Computed values

H_i close to the Si(001)–HfSiO4 boundary, 0.1 Å into the Si from interface 1, the upper (001) face of Si against HfSiO4, bonded to 1 O at charge +1, bonded to 1 Si at charge -1
functional: r2SCAN
remark: one site in one model; one charge is only metastable; includes a wider rearrangement of the stack; its rebonding leaves an atom further out short of a bond; not converged with the cell's size; the same calculation in HSE06 missed its lab check
(+1/0) charge transition level above the Si VBM: 1.46 eV

SH/H-terminated Ge(100)-(2×1) (one of each per dimer, all SH on the same side of the dimer row), band of the S-H stretch of weakly hydrogen-bonded SH bonded to Ge (one mode per cell) at the reacting site before the step S-H* + HfCl4 → S-HfCl3* + HCl, slab model with a cell area of 1.3 nm²
functional: PBEsol
remark: not checked against measurements
per-cell infrared absorption intensity for light polarized normal to the surface: 0.2 km/mol

neutral Si–O bond hydrolysis in Si(OSiH3)2(OH)–OH (SiO2 cluster model) in water, alt. to lowest path found, associative mechanism, pure H₂O, 3 additional explicit H₂O
functional: ωB97M-V/C-PCM//B3LYP-D4
remark: this method missed its lab check
Δ‡G at 25 °C (greatest increase from the reactants or any preceding local minimum): 95.8 kJ/mol

N2O* dissociation to N2* + O* on Cl/Mo(110) with 8.9 Cl atoms/nm², periodic surface cell of 1.12 square nanometres
functional: rev-vdW-DF2
remark: this method missed its lab check on clean surfaces' barriers; the barrier may be far too high, as the path may not begin at the reactant's lowest pose; the layer rearranges into a higher form than its reference, and a lower one may exist
ETS − E(gas-phase reactant): -0.59 eV

dissociation of adsorbed cyclo[CH(SiI2)CHCHCHCH] into adsorbed cyclo[CH(SiI)CHCHCHCH] and adsorbed I on the Si-terminated (021) surface of C49-TiSi2 (cell axes ordered a < c < b)
functional: rev-vdW-DF2
remark: this method missed its lab check
activation energy (Ea) relative to the adsorbed reactant state: 0.09 eV

a 3-atom Bi cluster on bare TiC(100), lowest form found, unreacted with the surface
functional: r2SCAN+rVV10
remark: this method missed its lab check
Eb/n relative to isolated adatoms (positive = attractive): 0.54 eV
detachment energy of one atom to an isolated adatom: 0.53 eV
average binding energy per atom of the supported cluster, free-atom reference (positive = bound): 2.80 eV

Pd2Si [P-62m], Al on Pd's site, the lowest of the inequivalent sites
functional: PBEsol on r2SCAN geometries
remark: not checked against measurements
solution energy of Al relative to bulk Al and bulk Pd: 0.43 eV

non-crystalline HfO2 carrying 6.7 OH per nm² of surface, surface Hf atom (bonded to 6 O, and to C of the adsorbate; 3.1 Å below the adsorbate-free surface's top heavy atom; one of 2 alike) beside intact adsorbed CH2, θ = 0.84 nm⁻²
functional: r2SCAN ΔSCF on r2SCAN+rVV10 geometries
remark: its lab check passed, but had no case like this; one small patch, and a learned potential made the glass; its calibration, in a metal, may not carry over; at best metastable, as a reacted form is lower; a bond of the surface opens; less sure for a transition metal in a compound
Hf 4f7/2 core ionization energy (relative to the vacuum level of the surface with no adsorbate, calibrated using one experimental peak): 20.71 eV

amorphous indium-zinc oxide (1:5 In:Zn), 13 non-hydroxyl O atoms (those within 4 Å of the defect) at interstitial H (charge -1; as a hydroxyl; nearest metals Zn at 2.4 Å, Zn at 2.5 Å, Zn at 2.7 Å, Zn at 2.8 Å and In at 2.8 Å)
functional: r2SCAN
remark: not checked against measurements; a learned potential made the glass; it may ionize in a larger cell; metals trap two of the electrons, and in HSE06 such forms are almost never as stable as charge +1; includes a lasting rearrangement of the glass; without the cell's charged background, about 0.2 eV higher per unit of positive charge
mean initial-state ΔEB(O 1s) relative to the same atoms with no defect: 0.08 eV

amorphous indium-gallium oxide (2:1 In:Ga), O atom (bonded to 2 In and 1 Ga at 1.84 to 2.14 Å), quenched, defect-free, sample ID 7
functional: HSE06 on r2SCAN geometries
remark: such values missed their lab check; a learned potential made the glass
¹⁷O NMR quadrupolar coupling parameter C_Q: 5.84 MHz

aqueous conversion of [Sc(C10H12N2O8)(H2O)]⁻ (distorted pentagonal bipyramidal, singlet, ligand bound by 2 amine N and 4 carboxyl O) to [Sc(C10H12N2O8)(H2O)2]⁻ (dodecahedral, singlet, ligand bound by 2 amine N and 4 carboxyl O), balanced by liquid water; ligand, in any protonation state: ethylenediaminetetraacetate
functional: r2SCAN-D4/SMD//B3LYP-D4 with no outer waters
remark: not checked against measurements
standard Gibbs energy difference (products − reactants) at 25 °C: 5.7 kJ/mol

amorphous gallium-zinc oxide (2:1 Ga:Zn), O atom (neighbours Ga at 1.86 Å (which has 4 O), Ga at 1.89 Å (5 O), Ga at 1.99 Å (4 O); 2.48 Å from the defect) at an O vacancy (charge +1; the missing O was bonded to 2 Ga and 1 Zn; nearest metals Ga at 1.6 Å, Zn at 1.8 Å, Ga at 3.1 Å, Zn at 3.3 Å and Ga at 3.5 Å)
functional: LAK on r2SCAN geometries
remark: not checked against measurements; a learned potential made the glass; this form is never the stable one in HSE06
¹⁷O isotropic hfcc: -131 MHz
¹⁷O hyperfine principal value (smallest in magnitude): -116 MHz
intermediate-magnitude ¹⁷O A-tensor principal component: -116 MHz
¹⁷O HFC tensor principal value of greatest magnitude: -161 MHz